Computed values

compound & symmetry & system & functional & remark & result \\
\hline
MgSc$_{2}$Zr & #123 & - & HSE12s+SOC & - & electronic density of states near the Fermi level (within about 0.2 eV) 0.760 states/eV per atom; average Fermi velocity 2.858 10⁵ m/s \\
V$_{2}$MoFe & #225 & - & HSE06 hybrid DFT & - & electronic density of states near the Fermi level (within about 0.2 eV) 0.239 states/eV per atom; modulus of rigidity (Hill average) 127.0 GPa; VRH-averaged elastic modulus E 325.5 GPa; elastic tensor component C$_{11}$ 494.7 GPa; elastic tensor component C$_{12}$ 125.8 GPa; elastic tensor component C$_{44}$ 98.48 GPa \\
ZrMoGe$_{4}$ & #65 & lattice fixed to that of WMoGe$_{4}$ & HSE06 hybrid DFT & - & electronic density of states near the Fermi level (within about 0.2 eV) 0.282 states/eV per atom \\
RuPtO$_{4}$ & #65 & +2.4% (001) biaxial strain & HSE06 hybrid DFT & doubtful: the run may have ended in a false, metastable or unconverged electronic or spin state & electronic density of states near the Fermi level (within about 0.2 eV) 0.216 states/eV per atom \\